Relaxed structures from a DFT study of O on P's site at the perfect screw dislocation in InP (F-43m)

They can include metastable forms and reference structures, such as a clean host or a free molecule. Learned potentials proposed many of the starting structures, and made any amorphous part.

The defect in the dipole's cell (In288OP287, net moment 1 μB), relaxed in r2SCAN:
576
Lattice="22.1075 -20.4519 2.0873 21.4886 20.4519 -2.0897 0 0 16.707" pbc="T T T"
In 31.324 10.637 -1.022
P 14.389 9.744 -0.827
P 28.901 9.832 -0.801
In 14.388 7.184 -0.718
P 26.497 6.423 -0.604
P 21.651 9.803 -0.571
In 16.802 10.594 -0.646
In 24.06 10.676 -0.613
P 16.802 13.15 -0.619
In 26.464 14.107 -0.639
P 19.252 6.374 -0.545
In 21.659 7.247 -0.522
P 24.054 13.234 -0.542
In 19.207 14.024 -0.517
In 19.281 3.822 -0.383
P 19.188 16.578 -0.356
In 21.585 17.464 -0.328
In 35.127 0.332 -0.012
In 42.342 0.414 0.01
P 21.48 20.01 -0.037
In 6.018 0.497 0.108
In 31.215 0.618 0.203
P 26.758 -3.797 0.416
In 14.7 -3.076 0.413
P 5.915 3.036 0.416
In 29.174 -2.929 0.524
In 37.425 3.762 0.461
P 12.349 -4.049 0.739
P 35.034 2.859 0.665
In 8.324 3.849 0.678
In 12.287 -6.568 0.82
P 8.328 6.416 0.781
P 31.637 -7.207 0.854
In 32.561 7.223 0.92
P 10.749 9.779 1.012
P 32.554 9.787 1.031
In 10.745 7.214 1.128
P 9.84 -7.255 1.185
In 34.038 -6.36 1.216
In 13.175 10.584 1.237
P 34.009 -3.781 1.3
In 30.084 4.004 1.339
P 30.111 6.527 1.265
In 27.696 10.696 1.319
P 13.23 2.892 1.378
P 15.613 6.344 1.408
P 27.699 13.26 1.412
P 11.151 -0.614 1.523
In 18.025 7.201 1.526
In 25.283 7.28 1.489
P 18.02 9.758 1.457
P 25.282 9.837 1.463
In 20.428 10.631 1.517
In 15.588 13.99 1.463
P 4.945 -3.786 1.643
In 36.439 -3.043 1.641
In 7.343 -2.878 1.565
In 15.627 3.784 1.579
P 22.876 6.403 1.572
P 20.42 13.188 1.569
In 22.826 14.063 1.566
P 20.494 2.964 1.736
P 27.721 3.034 1.651
In 22.893 3.848 1.729
P 22.794 16.616 1.741
In 13.461 0.383 2.004
In 27.662 0.482 2.01
P 18.201 -0.468 2.11
P 36.336 -0.502 2.062
P 25.311 -0.421 2.077
In 20.593 0.419 2.055
In 38.742 0.39 2.106
In 2.373 0.454 2.079
P 7.234 -0.357 2.174
P 20.795 -17.49 2.4
In 23.198 -16.604 2.411
P 23.1 -3.839 2.392
In 18.284 -3.018 2.385
In 25.501 -2.957 2.449
P 15.886 -3.896 2.526
P 38.664 2.928 2.511
In 4.713 3.875 2.521
P 23.177 -14.048 2.563
In 18.333 -13.258 2.608
In 25.585 -13.178 2.643
In 20.737 -9.826 2.614
P 20.728 -7.268 2.559
In 23.134 -6.393 2.567
P 15.925 -14.128 2.716
P 18.329 -10.699 2.669
P 25.588 -10.616 2.67
P 28.005 -7.178 2.721
In 15.896 -6.452 2.665
P 30.463 -3.753 2.716
In 11.039 -3.021 2.699
In 27.996 -9.739 2.812
P 9.551 3.124 2.839
In 33.824 3.787 2.828
In 13.489 -9.862 2.885
P 13.492 -7.307 2.922
In 30.429 -6.332 2.901
P 33.783 6.35 2.963
In 9.482 0.588 3.09
In 31.336 10.668 3.158
P 35.292 -7.315 3.278
In 8.63 -6.334 3.318
P 11.982 6.347 3.268
In 31.17 0.652 3.395
P 31.36 3.169 3.381
In 11.986 3.775 3.391
In 28.894 7.315 3.394
P 14.385 9.754 3.373
P 28.907 9.867 3.397
P 8.665 -3.759 3.517
In 32.857 -3.031 3.475
In 14.394 7.193 3.47
In 16.802 10.597 3.534
In 26.462 14.093 3.533
P 19.244 6.355 3.633
P 26.491 6.448 3.581
P 21.648 9.792 3.605
In 24.057 10.665 3.566
P 16.8 13.153 3.563
P 24.052 13.223 3.633
P 37.697 -3.909 3.693
P 16.853 2.922 3.719
In 26.497 3.896 3.721
In 21.652 7.234 3.655
In 19.205 14.028 3.665
In 3.706 -2.95 3.778
In 40.09 -3.022 3.835
P 24.105 3.006 3.838
In 19.264 3.798 3.8
P 19.18 16.584 3.831
In 21.578 17.471 3.858
P 40.022 -0.474 4.13
P 28.952 -0.38 4.097
In 16.901 0.384 4.138
In 24.156 0.461 4.15
P 3.527 -0.416 4.162
P 21.79 -0.447 4.164
In 42.406 0.418 4.173
In 5.901 0.455 4.249
P 21.466 20.016 4.177
P 14.462 -0.486 4.251
In 35.29 0.398 4.25
P 24.42 -17.452 4.48
In 19.58 -16.646 4.52
P 19.496 -3.876 4.484
In 21.893 -2.993 4.462
In 19.52 -6.43 4.646
P 26.735 -3.79 4.587
In 14.637 -3.033 4.589
P 5.939 3.018 4.596
P 19.556 -14.089 4.681
P 26.799 -14.022 4.738
In 21.963 -13.212 4.66
P 21.956 -10.653 4.706
In 24.365 -9.782 4.746
P 17.117 -7.303 4.74
P 24.357 -7.222 4.675
In 29.14 -2.912 4.683
P 32.977 -0.627 4.677
In 37.443 3.78 4.651
In 14.716 -13.28 4.84
In 17.122 -9.859 4.773
In 26.767 -6.35 4.775
In 29.207 -13.17 4.924
P 14.716 -10.727 4.932
P 29.208 -10.615 4.916
P 12.197 -3.778 4.889
P 35.039 2.9 4.854
In 8.322 3.964 4.901
P 31.637 -7.251 5.031
In 12.235 -6.373 4.99
P 8.313 6.497 4.973
In 31.63 -9.81 5.147
In 32.551 7.216 5.099
P 10.751 9.792 5.195
P 32.549 9.78 5.204
In 10.752 7.229 5.304
P 9.836 -7.216 5.367
In 34.088 -6.57 5.376
P 34.156 -4.051 5.438
P 30.126 6.431 5.439
In 13.175 10.588 5.453
In 27.683 10.701 5.511
P 13.213 2.829 5.591
In 30.104 3.874 5.56
P 15.606 6.318 5.591
P 18.019 9.751 5.634
P 25.274 9.833 5.647
P 27.68 13.255 5.6
In 7.366 -2.924 5.717
In 18.019 7.191 5.703
In 25.276 7.275 5.681
In 20.428 10.627 5.693
P 20.426 13.186 5.744
In 15.59 13.98 5.653
In 22.833 14.066 5.74
P 4.954 -3.804 5.814
In 36.507 -3.082 5.799
P 27.704 3.039 5.816
In 15.614 3.752 5.771
P 22.871 6.404 5.755
P 20.498 2.964 5.916
In 22.897 3.851 5.915
P 22.809 16.622 5.914
In 9.458 0.552 6.043
P 18.198 -0.479 6.215
P 36.567 -0.546 6.206
In 20.583 0.417 6.214
In 27.752 0.503 6.16
P 7.117 -0.416 6.301
P 25.374 -0.405 6.25
In 38.9 0.392 6.278
In 2.37 0.455 6.303
In 13.357 0.345 6.438
In 18.27 -3.024 6.547
P 20.809 -17.489 6.579
In 23.207 -16.606 6.586
P 23.11 -3.832 6.58
In 25.51 -2.943 6.638
P 23.184 -14.05 6.74
P 20.733 -7.261 6.745
P 15.874 -3.909 6.661
P 38.689 2.921 6.683
In 4.712 3.877 6.676
In 18.34 -13.248 6.789
In 25.59 -13.177 6.823
P 25.582 -10.62 6.847
In 20.742 -9.819 6.797
In 15.892 -6.464 6.827
In 23.14 -6.387 6.75
P 15.932 -14.114 6.907
P 18.333 -10.69 6.855
P 27.987 -7.208 6.89
P 30.406 -3.808 6.852
P 32.958 -0.635 6.927
In 13.483 -9.866 7.025
In 27.995 -9.766 6.983
P 13.479 -7.308 7.021
P 9.54 2.989 6.97
In 33.751 3.773 7.037
In 30.403 -6.367 7.063
In 11.045 -3.129 7.132
P 33.77 6.341 7.141
In 31.323 10.639 7.338
In 32.846 -3.151 7.394
P 11.967 6.345 7.442
P 35.286 -7.312 7.528
In 8.609 -6.354 7.511
In 11.938 3.778 7.544
P 11.151 -0.613 7.613
P 31.343 2.995 7.587
In 14.389 7.175 7.65
In 28.902 7.276 7.555
P 14.393 9.733 7.56
P 28.902 9.832 7.566
P 8.616 -3.795 7.732
In 16.805 10.589 7.714
In 24.059 10.677 7.746
P 16.806 13.144 7.746
In 26.464 14.108 7.72
P 19.252 6.373 7.813
P 26.495 6.424 7.761
In 21.658 7.247 7.837
P 21.65 9.803 7.786
P 24.054 13.235 7.816
In 19.21 14.021 7.841
P 37.693 -3.921 7.897
In 3.722 -2.938 7.948
P 16.885 2.934 7.904
In 26.518 3.869 7.93
In 40.08 -3.025 8.027
P 24.114 2.998 8.021
In 19.282 3.822 7.978
P 19.188 16.573 8.007
In 21.584 17.461 8.031
In 35.147 0.313 8.174
P 3.621 -0.399 8.346
P 21.785 -0.435 8.345
P 28.892 -0.418 8.272
In 17.103 0.406 8.315
In 24.183 0.452 8.326
P 21.486 20.006 8.34
P 14.771 -0.534 8.405
P 39.98 -0.485 8.387
In 42.363 0.415 8.389
In 31.237 0.54 8.412
In 6.021 0.499 8.465
In 21.882 -2.983 8.639
P 24.416 -17.448 8.665
In 19.595 -16.637 8.699
P 19.48 -3.865 8.658
In 21.97 -13.21 8.836
In 19.51 -6.422 8.824
P 26.75 -3.801 8.762
In 14.701 -3.076 8.77
P 5.917 3.039 8.773
In 37.406 3.735 8.806
P 19.564 -14.084 8.857
P 26.804 -14.016 8.918
P 21.962 -10.654 8.883
In 24.37 -9.782 8.926
P 17.101 -7.293 8.921
P 24.364 -7.225 8.854
In 29.16 -2.919 8.862
In 14.699 -13.265 9.022
In 17.107 -9.853 8.953
In 26.773 -6.354 8.952
P 35.007 2.811 8.99
In 8.325 3.855 9.034
In 29.206 -13.144 9.136
P 14.69 -10.699 9.109
P 29.213 -10.589 9.106
P 12.35 -4.049 9.095
P 8.329 6.423 9.137
P 31.633 -7.215 9.205
In 12.288 -6.568 9.177
In 31.638 -9.782 9.331
In 32.557 7.216 9.282
P 10.749 9.791 9.37
P 32.553 9.78 9.388
P 9.84 -7.253 9.541
In 10.746 7.224 9.484
In 34.039 -6.39 9.554
P 34.03 -3.811 9.591
P 30.13 6.447 9.62
In 13.166 10.618 9.605
P 13.23 2.892 9.734
In 30.159 3.904 9.715
In 27.697 10.694 9.683
P 15.614 6.343 9.773
P 18.021 9.76 9.818
P 25.282 9.837 9.821
P 27.7 13.258 9.77
In 15.582 14.007 9.815
In 7.344 -2.877 9.92
P 11.151 -0.614 9.876
In 15.626 3.783 9.938
P 22.877 6.403 9.931
In 18.025 7.203 9.883
In 25.284 7.279 9.852
In 20.428 10.632 9.874
P 20.419 13.188 9.928
In 22.825 14.063 9.922
P 4.947 -3.785 10
In 36.454 -3.039 9.954
P 27.76 3.004 10.001
P 20.499 2.964 10.096
In 22.899 3.848 10.093
P 22.793 16.615 10.1
P 36.212 -0.521 10.365
P 25.395 -0.411 10.447
In 13.459 0.384 10.359
In 20.6 0.42 10.428
In 27.789 0.445 10.396
In 2.376 0.455 10.442
P 18.207 -0.467 10.472
P 7.238 -0.355 10.529
In 38.645 0.36 10.455
P 23.113 -3.834 10.748
In 18.285 -3.018 10.744
P 20.801 -17.489 10.767
In 23.203 -16.599 10.772
In 25.517 -2.951 10.808
P 23.182 -14.043 10.922
P 20.732 -7.268 10.915
In 23.139 -6.389 10.923
P 15.886 -3.897 10.884
P 38.627 2.9 10.865
In 4.716 3.882 10.878
In 18.327 -13.268 10.962
In 25.59 -13.168 11
P 18.327 -10.706 11.024
P 25.598 -10.605 11.026
In 20.736 -9.827 10.97
In 15.895 -6.454 11.023
P 30.494 -3.694 11.041
P 15.917 -14.149 11.067
P 28.026 -7.154 11.07
In 11.039 -3.021 11.054
In 13.488 -9.867 11.245
In 28.007 -9.718 11.165
In 30.449 -6.28 11.245
P 9.553 3.128 11.193
In 33.784 3.76 11.187
P 13.491 -7.311 11.28
In 31.474 0.409 11.276
P 33.784 6.324 11.313
In 9.485 0.591 11.444
In 31.334 10.66 11.514
P 11.983 6.355 11.622
P 35.273 -7.272 11.652
In 8.63 -6.335 11.674
In 32.901 -2.852 11.682
P 31.401 2.964 11.741
In 11.987 3.782 11.745
In 28.914 7.278 11.738
P 14.38 9.776 11.73
P 28.913 9.838 11.746
In 14.391 7.21 11.826
P 8.666 -3.76 11.872
P 26.502 6.431 11.932
In 16.799 10.61 11.888
In 24.056 10.666 11.92
P 16.79 13.167 11.918
In 26.462 14.095 11.887
P 37.668 -3.894 12.046
O 33.104 -0.748 12.02
P 19.244 6.356 11.988
In 21.65 7.236 12.009
P 21.648 9.793 11.96
P 24.053 13.223 11.988
In 19.198 14.034 12.019
In 3.704 -2.95 12.134
P 16.853 2.92 12.073
In 26.528 3.875 12.062
In 40.067 -3.024 12.187
P 24.127 3 12.191
In 19.262 3.8 12.153
P 19.165 16.588 12.184
In 21.566 17.47 12.21
P 29.211 -0.356 12.444
P 39.966 -0.477 12.473
P 3.533 -0.416 12.519
P 21.831 -0.443 12.523
In 16.896 0.383 12.493
In 42.361 0.412 12.525
In 24.215 0.454 12.512
P 21.454 20.015 12.516
P 14.457 -0.488 12.605
In 34.936 0.201 12.586
In 5.905 0.458 12.604
P 24.424 -17.45 12.839
P 19.505 -3.876 12.839
In 21.904 -2.99 12.818
In 19.549 -16.663 12.876
P 26.771 -3.778 12.935
In 14.635 -3.034 12.944
P 5.943 3.022 12.95
P 19.543 -14.103 13.036
In 21.952 -13.218 13.016
P 24.37 -7.217 13.028
In 19.522 -6.431 13.001
In 29.177 -2.875 13.032
In 37.353 3.689 13.004
P 26.805 -14.013 13.093
P 21.956 -10.657 13.06
In 17.119 -9.868 13.128
In 24.367 -9.778 13.1
P 17.119 -7.31 13.095
In 26.783 -6.337 13.128
In 14.712 -13.3 13.196
P 12.195 -3.781 13.244
P 34.936 2.768 13.202
In 29.212 -13.153 13.278
P 14.715 -10.743 13.287
P 29.217 -10.594 13.27
In 12.233 -6.376 13.345
In 8.325 3.972 13.253
P 8.317 6.506 13.325
P 31.637 -7.204 13.38
In 31.635 -9.77 13.499
In 32.55 7.196 13.452
P 10.75 9.812 13.542
P 32.549 9.764 13.556
P 9.835 -7.223 13.722
In 34.054 -6.401 13.706
In 10.754 7.246 13.654
P 34.072 -3.848 13.766
P 30.139 6.376 13.78
In 13.16 10.651 13.788
P 13.212 2.829 13.943
In 30.156 3.798 13.869
P 15.607 6.32 13.938
In 27.684 10.696 13.851
P 27.68 13.251 13.948
In 25.279 7.269 14.023
P 18.018 9.756 13.984
P 25.276 9.828 13.996
In 20.427 10.631 14.046
In 15.575 14.006 14.004
In 7.367 -2.923 14.07
In 15.612 3.754 14.121
P 22.872 6.403 14.103
In 18.018 7.196 14.054
P 20.424 13.189 14.095
In 22.832 14.068 14.092
P 4.955 -3.802 14.167
In 36.479 -3.047 14.157
P 27.734 3.027 14.164
P 20.499 2.963 14.264
In 22.899 3.85 14.255
P 22.806 16.624 14.262
In 9.46 0.555 14.396
In 27.899 0.495 14.477
P 18.2 -0.481 14.562
P 36.4 -0.526 14.552
P 25.478 -0.396 14.602
In 20.584 0.415 14.553
In 38.773 0.37 14.594
In 2.361 0.454 14.65
P 7.121 -0.415 14.654
In 13.353 0.346 14.79
P 20.793 -17.494 14.931
In 23.194 -16.609 14.938
P 23.13 -3.828 14.932
In 18.27 -3.026 14.898
P 15.874 -3.913 15.013
In 25.536 -2.939 14.983
P 38.656 2.905 15.033
In 4.709 3.876 15.026
P 23.181 -14.052 15.093
In 18.307 -13.284 15.143
In 20.732 -9.831 15.149
P 20.736 -7.268 15.097
In 23.145 -6.387 15.101
In 25.588 -13.173 15.175
P 18.322 -10.716 15.208
P 25.589 -10.614 15.199
P 28.005 -7.188 15.246
In 15.891 -6.468 15.179
P 30.443 -3.754 15.218
P 15.898 -14.181 15.261
In 28.002 -9.749 15.337
P 9.542 2.991 15.321
In 13.481 -9.874 15.378
P 13.478 -7.315 15.373
In 30.419 -6.316 15.423
In 33.737 3.736 15.398
In 11.043 -3.129 15.485
P 33.767 6.318 15.495
P 33.004 -0.435 15.608
In 32.846 -2.932 15.813
P 11.968 6.348 15.79
P 35.254 -7.233 15.85
In 8.608 -6.356 15.864
In 11.94 3.781 15.894
In 28.903 7.277 15.87
P 11.149 -0.612 15.967
P 31.318 3.04 16.009
P 8.615 -3.796 16.084
P 37.663 -3.897 16.258
In 3.72 -2.938 16.299
P 16.885 2.933 16.252
In 26.511 3.868 16.255
In 40.06 -3.019 16.38
P 24.109 2.998 16.361
In 24.183 0.45 16.63
P 39.949 -0.475 16.69
P 3.618 -0.399 16.691
P 21.784 -0.437 16.677
P 28.914 -0.407 16.709
In 17.1 0.405 16.66
P 14.77 -0.535 16.754
P 24.413 -17.449 17.013
In 19.564 -16.651 17.045
P 19.481 -3.867 17.008
In 21.884 -2.985 16.983
P 19.552 -14.095 17.209
In 21.959 -13.217 17.186
P 21.958 -10.659 17.235
P 24.365 -7.226 17.208
In 19.509 -6.425 17.173
P 26.804 -14.017 17.269
In 17.104 -9.86 17.303
In 24.367 -9.784 17.277
P 17.101 -7.298 17.271
In 26.774 -6.354 17.304
In 14.69 -13.278 17.37
In 29.206 -13.142 17.487
P 14.689 -10.71 17.46
P 29.214 -10.587 17.459
In 31.639 -9.775 17.684
